First-principles data

low-density amorphous structure of InGaZnO4 at 5.53 grams per cubic centimetre, O atom (bonded to 1 In, 1 Ga and 1 Zn; 2.85 Å from the defect) at an O vacancy holding one H (charge +1; as H on metal; the missing O was bonded to 1 In and 2 Ga; nearest metals Ga at 1.7 Å, In at 2.2 Å, Ga at 2.5 Å, Zn at 3.0 Å and Ga at 3.5 Å) | LAK on r²SCAN geometries (remark: such values missed their lab check; a learned potential made the glass) | ¹⁷O quadrupolar coupling constant C_Q: -4.20 MHz